## PdSi [P4/nmm]
PET-OMAD-S (machine-learned potential) results
arithmetic mean of the Voigt and Reuss shear moduli: 45.40 GPa
E_Hill: 124.5 GPa
elastic stiffness coefficient c11: 170.5 GPa
elastic stiffness coefficient c12: 154.7 GPa
elastic stiffness coefficient c13: 126.3 GPa
elastic stiffness coefficient c33: 315.5 GPa

## AgGaNi2 [P4/mmm]
MACE-MPA-0 (machine-learned potential) results
arithmetic mean of the Voigt and Reuss shear moduli: 56.01 GPa
E_Hill: 149.2 GPa
elastic stiffness coefficient c11: 206.4 GPa
elastic stiffness coefficient c12: 92.78 GPa
elastic stiffness coefficient c13: 138.5 GPa
elastic stiffness coefficient c33: 185.8 GPa